DFT results

* VSnS2Se2 (P3m1), -1.6% biaxial strain in the (0001) plane: r2SCAN+D3(BJ) magnetic moment per atom 0.17 μB/atom
* Li2HfO3 (C2/c): LDA direction-averaged hole mass m<sub>h</sub> (harmonic mean) 1.226 m_e
* hexagonal Mn<sub>2</sub>SbAs (P-6m2, No. 187): RPBE atomic volume 19.1 Å³ per atom
* monoclinic TaWTi<sub>6</sub>C<sub>8</sub> (P2/m, No. 10), -2.25% uniaxial strain along [010], other dimensions held: PBEsol computed energy gap 0.00 eV
* trigonal FeCo<sub>2</sub>Si<sub>6</sub> (P-3m1, No. 164), -2% uniaxial strain along [0001]: PBE density of electronic states g(E) within roughly 0.2 eV on either side of the Fermi level 0.518 states/eV per atom
* trigonal AuCu<sub>2</sub>I<sub>3</sub> (P3m1, No. 156): PBE+D3(BJ) (remark: doubtful: the differences between the cells may be largely numerical noise or rounding) m<sub>e</sub>* 0.11 m_e
* Mg2Mn3AlS8 (R-3m), on the lattice of Mg2Mn3AlSe8: vdW-DF-cx density of electronic states g(E) within roughly 0.4 eV on either side of the Fermi level 0.376 states/eV per atom, spin polarisation near the Fermi level 93.89 %, largest local spin magnetic moment μ<sub>spin</sub> 3.861 μB
* tetragonal Sr<sub>2</sub>ZrNbO<sub>6</sub> (P4/mmm, No. 123): r2SCAN heat of formation -3.35 eV per atom
* trigonal ScBN<sub>2</sub> (P3m1, No. 156): GW (G0W0@PBE) computed minimum direct band gap 3.043 eV
* cubic WO<sub>3</sub> (Pm-3m, No. 221), +1% biaxial strain in the (001) plane: PBE frequency of the lowest Γ-point optical mode (negative values denote imaginary frequencies) -325.4 cm-1
* trigonal Co<sub>5</sub>Pd (P-3m1, No. 164), -2.4% uniaxial strain along [1-100], other dimensions held: PBEsol density of electronic states g(E) within roughly 0.4 eV on either side of the Fermi level 0.954 states/eV per atom, spin polarisation near the Fermi level -47.71 %, largest local spin magnetic moment μ<sub>spin</sub> 1.783 μB, strain-induced change in total energy 8.467 meV/atom, uniaxial stress (tension positive) -10.45 GPa
* Bi<sub>2</sub>S<sub>3</sub>, sheet: PET-OMat-S (machine-learned potential) (remark: without LO-TO splitting) highest-frequency Γ mode without LO–TO splitting 255 cm-1
* tetragonal Hf<sub>4</sub>CN<sub>2</sub> (I4/mmm, No. 139), on the lattice of Nb4CN2: vdW-DF-cx density of electronic states g(E) within roughly 0.2 eV on either side of the Fermi level 0.468 states/eV per atom
* trigonal Si<sub>3</sub>C<sub>2</sub>Ge (P3m1, No. 156): PBE computed energy gap 0.00 eV
* hexagonal MgFBr (P6<sub>3</sub>/mmc, No. 194), +1.2% uniaxial strain along [1-100]: optB88-vdW (remark: doubtful: the cell may not be fully relaxed) atomic volume 24.0 Å³ per atom
* orthorhombic TiNbGa<sub>2</sub> (Pmmm, No. 47), -2.25% biaxial strain in the (001) plane: SCAN density of electronic states g(E) within roughly 0.2 eV on either side of the Fermi level 0.406 states/eV per atom, avg. Fermi velocity v<sub>F</sub> 5.487 10⁵ m/s, strain-induced change in total energy 15.61 meV/atom, average in-plane stress (tensile positive) -7.190 GPa
* tetragonal AuSn<sub>2</sub> (I4/mmm, No. 139), -1.2% biaxial strain in the (001) plane: PBEsol strain perpendicular to the (001) plane 1.246 %
* cubic SnHg<sub>3</sub>Hf<sub>4</sub>O<sub>12</sub> (Im-3, No. 204): MACE-MPA-0 (machine-learned potential) frequency of the lowest Γ-point optical mode (negative values denote imaginary frequencies) -99.90 cm-1
* tetragonal RuNiSi<sub>4</sub> (P4/mmm, No. 123): PET-OMat-S (machine-learned potential) frequency of the lowest Γ-point optical mode (negative values denote imaginary frequencies) 124.9 cm-1
* trigonal WTi<sub>3</sub>Se<sub>5</sub>TeS<sub>2</sub> (P3m1, No. 156): GFN1-xTB (tight binding) (remark: doubtful: it relaxed to a cell whose proportions differ from the given one's by over 8%) density of electronic states g(E) within roughly 0.4 eV on either side of the Fermi level 0.702 states/eV per atom
* orthorhombic GaC<sub>2</sub>N (Pmm2, No. 25): PBEsol computed energy gap 0.00 eV
* orthorhombic HgPNI<sub>2</sub> (Amm2, No. 38), at 1 GPa: LDA (remark: doubtful) direction-averaged hole mass m<sub>h</sub> (harmonic mean) 0.905 m_e
* ScGa3C3 (P-6m2), on the lattice of ScIn3C3: r2SCAN average nearest-neighbor distance 2.193 Å, average first-shell bond length around the Ga site 2.261 Å
* rhombohedral TiNb<sub>5</sub>N<sub>6</sub> (R32, No. 155): r2SCAN atomic volume 10.5 Å³ per atom